Computed values

Task: estimate the DFT-r2SCAN result for a neutral oxygen vacancy defect in SrTi<sub>4</sub>(AsO<sub>4</sub>)<sub>6</sub> in R-3.
Answer: vacancy-induced change in total magnetic moment 0.00 μB

Task: estimate the r2SCAN+D4 result for a neutral nitrogen vacancy defect in Li<sub>2</sub>HfN<sub>2</sub> in P-3m1.
Answer: vacancy-induced change in total magnetic moment 0.00 μB

Task: estimate the DFT-r2SCAN result for a neutral Cu vacancy in La2CuAu3 in Imm2.
Answer: vacancy-induced change in total magnetic moment 0.00 μB

Task: estimate the DFT-r2SCAN result for a neutral S vacancy in Sr7Ge2S6 in Fmm2.
Answer: vacancy-induced change in total magnetic moment 0.00 μB

Task: estimate the DFT-r2SCAN result for a neutral Mn vacancy in Mn7Ni8Al5 in R3m.
Answer: vacancy-induced change in total magnetic moment 3.46 μB

Task: estimate the DFT-r2SCAN result for a neutral nitrogen vacancy defect in Ti<sub>4</sub>NbN<sub>5</sub> in I4/mmm.
Answer: vacancy-induced change in total magnetic moment 0.00 μB

Q: What does DFT-r2SCAN give for a neutral nitrogen vacancy defect in Na<sub>6</sub>WN<sub>4</sub> in P6<sub>3</sub>mc?
A: The vacancy-induced change in total magnetic moment is 1 μB.

Q: What does DFT-r2SCAN give for a neutral manganese vacancy defect in MnRhAl<sub>2</sub> in I4/mmm?
A: The vacancy-induced change in total magnetic moment is 3.61 μB.

Q: What does DFT-PBEsol give for a neutral oxygen vacancy defect in NaLi<sub>5</sub>Zn<sub>6</sub>V<sub>5</sub>SbO<sub>24</sub> in P1?
A: The vacancy-induced change in total magnetic moment is 0.00 μB.

Q: What does r2SCAN+U give for a neutral O vacancy in BaCo2(AsO4)2 in R-3?
A: The vacancy-induced change in total magnetic moment is 0.00 μB.

Task: estimate the DFT-r2SCAN result for a neutral oxygen vacancy defect in pyrochlore La<sub>2</sub>Sn<sub>2</sub>O<sub>7</sub>.
Answer: vacancy-induced change in total magnetic moment 0.00 μB

Task: estimate the DFT-r2SCAN result for a neutral nitrogen vacancy defect in ScNiBN in P4/nmm.
Answer: vacancy-induced change in total magnetic moment 0.00 μB